At the r²SCAN level, F on O's site in amorphous InGaZnO4 (charge -1, as a fluoride ion, with two electrons trapped near it, with F bonded to Zn at 2.18 Å, In at 2.20 Å, Ga at 2.33 Å) (remark: a learned potential made the glass; in a larger cell the conduction band may take its electrons) shows a highest harmonic LVM wavenumber of the defect in a rigid host of 324 cm⁻¹ and a net Bader charge of that fluorine atom of -0.82 e.
According to r²SCAN, chlorine interstitial defect in a-In-Ga-O, In/Ga = 3/1 (charge -1, as a chloride ion, with Cl bonded to In at 2.54 Å, In at 2.60 Å, Ga at 2.61 Å, In at 2.91 Å, In at 2.96 Å) (remark: a learned potential made the glass) has a highest harmonic LVM wavenumber of the defect in a rigid host of 298 cm⁻¹ and a net Bader charge of that chlorine atom of -0.69 e.